First-principles data

r2SCAN+rVV10 predicts that ClF<sub>3</sub>/OH:4H-SiC(0001), with each top-layer Si bonded to a single OH (coverage 1.02 × 10¹⁴ cm⁻², molecular state) (remark: an idealized termination) has a surface preparation energy (distortion to the adsorption geometry) of 0.15 eV, an adsorbate strain energy (distortion/interaction analysis) of 0.03 eV, an interaction energy (E<sub>int</sub>) of the distorted fragments, adsorbate and surface of -0.71 eV, a dispersion component of the adsorption energy from the nonlocal correlation functional of -0.20 eV, a change in zero-point energy upon adsorption of 0.02 eV and a harmonic wavenumber of the highest-frequency adsorbate mode of 703 cm⁻¹.
ωB97M(2) with measured sublimation enthalpies and rev-vdW-DF2's formation energy of the solid predicts that the reaction Cu(hfac)2(g) + 2 [AlCl3]2(g) + 4 H2(g) → CuAl2(s) + 2 Al(hfac)Cl2(g) + 8 HCl(g) (hfac: hexafluoroacetylacetonate) (remark: the same calculation in ωB97M-V missed its lab check) has a reaction enthalpy at 298 K of 5.44 eV.
PBEsol on r2SCAN geometries predicts that one impact of a neutral 25 eV Ar atom on bare Si0.5Ge0.5(100), with buckled dimers (p(2×2)) (incident along the normal, aimed at a point 0.1 Å from the highest atom, which is Ge, on a line that passes 0.09 Å from Ge at the top and 1.84 Å from Ge 1.7 Å below the top, slab at 0 K, at the moment of the greatest force on the projectile) (remark: not checked against measurements; one trajectory, not a mean) has an E<sub>pot</sub> − E<sub>pot</sub>(slab at rest, projectile at ∞) of 15.12 eV.
PBE0-D3(BJ)//ωB97X-D3(BJ) gives the gas-phase dissociation ZnEt(iBu) → Zn(iBu) + C2H5 (remark: not checked against measurements) a 0 K bond dissociation energy of 2.69 eV.
rev-vdW-DF2 predicts that the reaction RhCp(CO)2* → Rh(cyclo[CCHCHCHCH])(CO)2* + H* on Rh(111) precovered with 5.7 NH per nm² (in-plane cell area 1.57 nm²) (remark: this method missed its lab check on clean surfaces' barriers) has a forward barrier E<sub>a</sub>,fwd, referenced to the adsorbed reactant of 1.26 eV, a transition-state energy relative to the gas-phase reactant of -1.19 eV and a transition-state destabilization relative to the clean surface, both energies referenced to the gas (positive = less stable) of 1.45 eV.
LAK with a full core hole on r2SCAN geometries gives the mean spectrum of 8 random O atoms in amorphous multicomponent oxide with In, Ga and Zn cations in a mole ratio of 2:1:2 (undefected host, quenched structure no. 2, broadening width 1 eV, energies corrected to reproduce the experimental peak in ZnO) (remark: such values missed their lab check; a learned potential made the glass) an oxygen K-edge photoabsorption onset (defined by σ reaching 0.25 Mb) of 531.65 eV, an E<sub>centroid</sub> (O K-edge XAS, 528–548 eV) of 538.40 eV, an O K-edge XAS peak position (1st of 2 peaks) of 533.9 eV and a hν at the 2nd of 2 O K-edge absorption maxima of 537.0 eV.
HSE06 on r2SCAN geometries predicts that slip by 1/2[1-10] on (111) in BeTe [F-43m] (in the shuffle set) (remark: not checked against measurements) has a γ<sub>usf</sub>, relaxed parallel as well as perpendicular to the slip plane of 1115 mJ/m².
DFT (LDA) predicts that Ca-Zr co-doped wurtzite AlN with 16.7% Ca and 16.7% Zr on the cation sites (zero external stress, random alloy modelled by one Al<sub>32</sub>Ca<sub>8</sub>Zr<sub>8</sub>N<sub>48</sub> SQS) has a static k value perpendicular to the c-axis at fixed strain of 10.67 and a static relative permittivity ε<sub>r</sub> along c at constant strain of 13.76.